Simulation summary

Within MACE-MPA-0 (machine-learned potential), NaAlH4 (space group I-4m2) is found to have an isotropic shear modulus μ (Hill approximation) of 8.18 GPa, a polycrystalline Young's modulus (Hill) of 22.29 GPa, a C11 of 43.41 GPa, a C12 of 23.70 GPa, a C13 of 16.08 GPa and a C33 of 43.88 GPa.
SiGe (space group P-6m2) was studied in DFT (PBEsol), where its isotropic shear modulus μ (Hill approximation) equals 56.23 GPa, its polycrystalline Young's modulus (Hill) equals 137.0 GPa, its C11 equals 166.8 GPa, its C12 equals 45.31 GPa and its C13 equals 29.13 GPa.
ScVInC (space group P-6m2) was studied in PET-OMat-S (machine-learned potential), where its isotropic shear modulus μ (Hill approximation) equals 64.62 GPa, its polycrystalline Young's modulus (Hill) equals 160.3 GPa, its C11 equals 199.3 GPa, its C12 equals 68.79 GPa, its C13 equals 48.89 GPa and its C33 equals 195.6 GPa.
Hg2SeTe (space group R3m) was studied in DFT (PBEsol), where its isotropic shear modulus μ (Hill approximation) equals 13.63 GPa, its polycrystalline Young's modulus (Hill) equals 37.20 GPa, its C11 equals 68.52 GPa, its C12 equals 36.09 GPa, its C13 equals 32.02 GPa and its C33 equals 74.69 GPa.